1. rhombohedral ordered Sn0.0625Ge0.5625Si0.375 (R3m, No. 160), neutral Ge-site vacancy (V_Ge) (site 8 of 9), 48-atom cell, from the pure elements: PBEsol (remark: doubtful) formation energy E_f 2.23 eV
2. monoclinic ZrNbTe4 (C2/m, No. 12), neutral Nb-site vacancy (V_Nb), 36-atom cell, from the pure elements: r²SCAN+D3(BJ) formation energy E_f 2.77 eV
3. orthorhombic ordered Ga0.5Al0.5Sb (Pmm2, No. 25), neutral Al-on-Sb antisite defect (Al_Sb) (site 1 of 6), 24-atom cell, from the pure elements: LDA (remark: doubtful: it includes the strain energy of another functional's geometry) formation energy E_f 1.95 eV
4. hexagonal Sc3Hf3MnBi2 (P-62m, No. 189), neutral Bi-site vacancy (V_Bi), 27-atom cell, from the pure elements: r2SCAN (remark: doubtful: it includes the strain energy of another functional's geometry) formation energy E_f 3.24 eV
5. tetragonal Ba3LaAg4 (P4/mmm, No. 123), neutral Ba-on-La antisite defect (Ba_La), 32-atom cell, from the pure elements: r2SCAN formation energy E_f 0.16 eV
6. monoclinic HfTa3V4C8 (Pm, No. 6), neutral Hf-on-Ta antisite defect (Hf_Ta) (site 1 of 3), 32-atom cell, from the pure elements: r2SCAN formation energy E_f -0.60 eV
7. double perovskite Ba2MoNiO6, neutral Li in an interstitial position (Li_i), 40-atom cell, from the pure elements: PBEsol (remark: not the ground state) formation energy E_f 0.59 eV
8. tetragonal Mo7Ag (P4/mmm, No. 123), neutral Mo-on-Ag antisite defect (Mo_Ag), 32-atom cell, Mo-rich: r²SCAN+rVV10 formation energy E_f -0.07 eV
9. rhombohedral Sr2RuGa (R3m, No. 160), neutral Ga-on-Ru antisite defect (Ga_Ru), 28-atom cell, from the pure elements: MACE-MPA-0 (machine-learned potential) formation energy E_f -0.62 eV
10. trigonal Ni3Au2CuSn6 (P-31m, No. 162), neutral Ni-on-Au antisite defect (Ni_Au), 36-atom cell, from the pure elements: PBEsol formation energy E_f 0.00 eV
11. trigonal ordered W0.75Mo0.25S1.5Te0.5 (P3m1, No. 156), neutral Te-site vacancy (V_Te) (next to 3 W), 36-atom cell, from the pure elements: r²SCAN+rVV10 formation energy E_f 1.46 eV
12. trigonal HfPt4Se10 (P-3m1, No. 164), neutral interstitial Pt (Pt_i), 45-atom cell, from the pure elements: r²SCAN+D3(BJ) formation energy E_f 1.01 eV